According to RPBE ΔSCF on r2SCAN+rVV10 geometries, a surface Co atom (bonded to 9 Co, and to O of the adsorbate; 0.1 Å above the adsorbate-free surface's top heavy atom; one of 3 alike) beside intact adsorbed OH on bare Co(0001) slab (surface coverage 1.19 nm⁻²) (remark: about the mean of a spin-split line) has a Co 2p3/2 chemical shift referenced to the substrate's own Co 2p3/2 line of -0.15 eV.
According to PBEsol ΔSCF on r2SCAN+rVV10 geometries, a Co atom (in C4CoO4; bonded to 4 C, and to 3 Cu of the surface; one of 2 alike) of reacted Co2(CO)8 (split into 2 × C4CoO4 (on Cu)) on bare Cu(111) slab (surface coverage 1.14 nm⁻²) (remark: not checked against measurements; other products may be lower; less sure for a transition metal in a compound) has a Co 2p3/2 CLS (reference: Co bonded to 5 C and Co in Co₂(CO)₈ gas, adsorbate-free surface WF added) of -2.47 eV.
According to r2SCAN ΔSCF on r2SCAN+rVV10 geometries, a Co atom (bonded to 4 C, and to 2 Ir of the surface) of intact adsorbed dicobalt hexacarbonyl tert-butylacetylene on bare Ir(111) slab (surface coverage 0.63 nm⁻²) (remark: not checked against measurements; partly dissociated, with a bond stretched by over 18%; at best metastable, as a reacted form is lower; less sure for a transition metal in a compound) has a core-level Co 2p3/2 binding-energy shift (relative to Co bonded to 5 C and Co in gaseous CCTBA, after adding the adsorbate-free surface's work function) of -2.50 eV, an initial-state part of the Co 2p3/2 shift (relative to Co bonded to 5 C and Co in gaseous CCTBA, after adding the adsorbate-free surface's work function) of -0.27 eV and a final-state (screening) part of the Co 2p3/2 shift (relative to Co bonded to 5 C and Co in gaseous CCTBA, after adding the adsorbate-free surface's work function) of -2.23 eV.
According to r2SCAN ΔSCF on r2SCAN+rVV10 geometries, a surface Co atom (bonded to 7 Si, and to Cl of the adsorbate; 0.4 Å below the adsorbate-free surface's top heavy atom) beside intact adsorbed WOCl4 on bare CoSi2(111), ending in a Si-Co-Si trilayer (coverage 0.91 per nm²) (remark: its lab check passed, but had no case like this; partly dissociated, with a bond stretched by over 18%; at best metastable, as a reacted form is lower) has a Co 2p3/2 chemical shift referenced to the substrate's own Co 2p3/2 line of -0.27 eV, an initial-state Co 2p3/2 chemical shift referenced to the substrate signal of -0.03 eV and a screening component of the substrate-referenced cobalt 2p3/2 binding-energy shift of -0.24 eV.
At the PBEsol ΔSCF on r2SCAN+rVV10 geometries level, a Co atom (bonded to 5 C and Co) of intact adsorbed dicobalt hexacarbonyl tert-butylacetylene on bare Ge(100), with buckled dimers (p(2×2)) (coverage 0.78 per nm²) (remark: not checked against measurements; partly dissociated, with a bond stretched by over 18%; less sure for a transition metal in a compound) shows a core-level Co 2p3/2 binding-energy shift (relative to Co bonded to 5 C and Co in gaseous CCTBA) of -1.48 eV.